First-principles data

YAH (yttrium orthoaluminate), (20-21) facet; r2SCAN+rVV10 (remark: may be polar); specific surface energy: 1.31 J/m2
BeAl2O4 (Fd-3m), (311) surface; r²SCAN (remark: may be polar); specific surface energy: 2.00 J/m2
PbF2 (Fm-3m), (111) surface; r²SCAN; specific surface energy: 0.27 J/m2
Y-Ag compound Y2Ag (Pnma), (010) facet; r²SCAN; specific surface energy: 1.12 J/m2
barium lanthanum sulfide BaLaS2 (R-3m), (10-17) facet; PBE; specific surface energy: 0.59 J/m2
yttrium ruthenium boride YRu2B2 (Fddd), (111) facet; PBE; specific surface energy: 1.81 J/m2
thorium aluminum carbide ThAl4C4 (I4/m), (110) facet; r2SCAN+rVV10; specific surface energy: 2.00 J/m2
praseodymium nickel germanide PrNiGe (P4/nmm), (001) facet, spin-restricted; r²SCAN; specific surface energy: 0.53 J/m2
scandium aluminum fluoride Sc2AlF9 (P-3m1), (10-12) facet; r²SCAN; specific surface energy: 0.89 J/m2
CsSiHSe(20-1) slab (C2/m); r2SCAN+rVV10; specific surface energy: 0.32 J/m2
barium gold arsenide BaAuAs (P63/mmc), (10-11) facet; r2SCAN+rVV10; specific surface energy: 0.86 J/m2
NiSi3As(0001) slab (P3m1), spin-restricted; r²SCAN; specific surface energy: 0.05 J/m2